First-principles data

compound, space group, case, method, remark, result
a-InGaZnO (In:Ga:Zn = 2:1:2), -, "Ga atom (with a share of the trapped electrons; neighbours O at 1.90, 1.91 and 1.92 Å; nearest metal Ga at 2.57 Å; 1.36 Å from the defect) at an O vacancy (charge 0; the missing O was bonded to 2 Ga and 1 Zn; nearest metals Ga at 1.4 Å, Ga at 1.7 Å, Zn at 2.0 Å, Zn at 3.0 Å and In at 3.2 Å)", HSE06 on r²SCAN geometries, such values missed their lab check; a learned potential made the glass, ⁷¹Ga C_Q 16.4 MHz; quadrupolar asymmetry 0.64
ordered Hf₀.₅Zr₀.₅O₂, Pc, "missing hafnium atom, polar orthorhombic phase, Hf and Zr in alternate (001) planes, charge -4, atom: Zr with 7 O at 1.96 to 2.43 Å, 3.6 Å from the defect", PBEsol ΔSCF on r²SCAN geometries, "such values missed their lab check, which had only other elements", ΔBE(Zr 3d) vs. defect-free bulk -0.82 eV
NiCp2 adsorbed on Ni/Si-terminated NiSi(111) precovered with 2.6 H per nm², -, A = 1.54 nm², rev-vdW-DF2, -, "d_min(C–Si), adsorbate C to surface Si 1.96 angstrom; maximum Ni-C bond length within the adsorbate 2.15 angstrom; longest C-C bond length in the adsorbate 1.56 angstrom"
gaseous IrBr(CO)2, -, name: bromodicarbonyliridium, B2GP-PLYP-D3(BJ)//ωB97X-D3(BJ), not checked against measurements, first vertical ionization energy 9.63 eV; adiabatic ionization energy 9.48 eV; vertical EA 1.74 eV; adiabatic electron affinity EA_ad 2.22 eV; anion VDE 2.74 eV
porous organosilicate glass (SiCOH) with two methyl groups to three Si (modelled as Si27C18O45H54), -, "reaction Si-CH3 + HCl → Si-Cl + CH4 of one molecule with one Si-CH3 bond, at one 1.83 Å bond picked as typical, with the attacked Si bonded to 3 O and 1 C, and the leaving C to 3 H and 1 Si at angles of 110°, 111° and 111° to the bond, at the transition state", r²SCAN+rVV10, the glass is a bond-switching model, net Bader charge of the silicon atom under attack 3.17 e; Bader effective charge of the departing C atom -0.59 e; atoms-in-molecules (AIM) net charge of the molecule's chlorine -0.69 e; Bader charge on the transferred H atom 0.17 e
HfCp(NMe2)3 adsorbed on α-quartz SiO2(0001) with 9.7 geminal silanols per nm², -, "coverage 0.70 per nm², reacted: HfC11H25N3 (with H2 from the surface, on O)", r²SCAN+rVV10, this method missed its lab check; other products may be lower, reactive adsorption energy E_ads vs. gas-phase adsorbate (more negative = stronger binding) -2.13 eV
C54 TiSi2, Fddd, "Al on Ti's site next to a vacancy of Ti, in the lowest form on its migration path", r2SCAN meta-GGA, a rival form or path lies close; not checked against measurements, "lowest principal elastic dipole moment (positive sign: defect expands the lattice) -6.8 eV; middle principal value of the elastic dipole tensor Pij (positive = expands the crystal) -0.7 eV; elastic dipole tensor, max. principal value (> 0 for expansion) 2.0 eV"
"ZrO₂(1̄11) (monoclinic, initially bare) after O → S substitution at 10.5 nm⁻²", -, cell area 1.33 nm², r²SCAN+rVV10, "a rebuilt layer, which a real surface needn't reach", "valence band maximum of the slab's upper half relative to vacuum -6.77 eV; lowest empty level of the top half of the slab, measured from vacuum -4.74 eV"
"hydroxylated β-Ga2O3(010), with 5.8 terminal OH and 5.8 bridging OH per nm²", -, "reaction O-H* + HfCl4 → O-HfCl3* + HCl (first ligand exchange), 1.37 nm² cell", ωB97M-V//r²SCAN+rVV10, r2SCAN+rVV10 missed its lab check on barriers; a higher saddle may lie on the way, "energy barrier measured from the adsorbed state 1.64 eV; TS energy vs. separated reactants -1.03 eV; reverse barrier from the adsorbed products 0.03 eV; maximum uphill energy along the full pathway through desorption, from any state to any later one 1.77 eV"
gaseous OsF5, -, name: osmium pentafluoride, ωB97M-V//ωB97X-D3(BJ), -, Os 5d component of the MO emptied upon vertical ionization 56 %; F 2p component of the MO emptied upon vertical ionization 42 %; root-mean-square radius of the orbital emptied on vertical ionisation 1.4 angstrom
Si(110) with top-site H termination (one H per top Si atom) and 4.8 Cl per nm² substituted for H, -, cell area 1.25 nm², HSE06//r²SCAN+rVV10, r2SCAN+rVV10 missed its lab check on level shifts, "valence band maximum of the slab's upper half relative to vacuum -5.91 eV; lowest empty level of the top half of the slab, measured from vacuum -4.28 eV"
"hydroxylated monoclinic HfO2(-111), with 2.3 terminal OH and 2.3 bridging OH per nm²", -, "reaction O-H* + SiMe3(NC4H8) → O-SiMe3* + pyrrolidine (first ligand exchange), 1.31 nm² cell", r²SCAN+rVV10, -, d(H–N) at the TS (bond formed) 1.05 angstrom; d(Si–O) at the TS (bond formed) 2.47 angstrom; d(O–H) at the TS (bond cleaved) 1.72 angstrom; d(Si–N) at the TS (bond cleaved) 1.87 angstrom; lower bound on the imaginary mode frequency at the first-order saddle point 93 1/cm
electron-impact ion-pair formation from gas-phase AlCl(NH₂)₂ giving Al(NH₂)₂⁺ and Cl⁻, -, -, ωB97M-V//ωB97X-D3(BJ), not checked against measurements, thermodynamic threshold energy at 0 K 8.25 eV
subsurface interstitial F under the Al/Ir-terminated IrAl(110) surface, -, "the most weakly bound atom of an adsorbed layer of 9.8 F atoms/nm² (5 per cell), with the others left on the surface, most stable site 2.15 to 4.3 Å deep", rev-vdW-DF2, "this method missed its lab check on pure metals; the layer reconstructs the surface, and other reconstructions may be lower; a whole plane shifted sideways, so it may depend on the slab's size; metastable, as a structure with a displaced host atom lies over 1 eV lower", ΔE vs. F(ads) 4.77 eV
diamond-cubic Ge, Fd-3m, "Hf on Ge's site, at the measured lattice, charge 0, atom: Ge with 3 Ge at 2.44 Å and 1 Hf at 2.60 Å, 2.6 Å from the defect", PBEsol ΔSCF on r²SCAN geometries, such values missed their lab check; one k-point can split like atoms by about 0.3 eV, ΔBE(Ge 2p) vs. defect-free bulk -0.49 eV
"SiHI₃_ad → SiHI₂_ad + I_ad on RhSi(011) (MnP-type, Si-terminated, axes b < a < c)", -, -, harmonic transition-state theory on RPBE//rev-vdW-DF2, no saddle was found on the path, "log10 of the reverse rate coefficient in s⁻¹ per surface site at 300 °C, for unit coverages of the reacting species -0.4; reactive sticking coefficient at 300 °C (log10) -8.5"